- Ba2RuN2 (space group I4/mmm, no. 139), neutral nitrogen monovacancy, 25-atom cell, from the pure elements: DFT-HSE06 (remark: doubtful: it includes the strain energy of another functional's geometry) formation energy 2.44 eV
- CuBiS2 (11-20) (space group R-3m, no. 166), 8.3 Å film: DFT-HSE06 calculated band gap 2.43 eV; vs lab value: bulk CuBiS2 (Pnma): band gap = 1.65 eV
- CdSnBi2 (1 1 0) (space group I-42d, no. 122), 4.7 Å film: DFT-r2SCAN surface energy 0.31 J/m²
- HfTiAuCu (1 1 0) (space group P4mm, no. 99), 11.6 Å film: DFT-r2SCAN density of states within about 0.2 eV of the Fermi level 0.666 states/eV per atom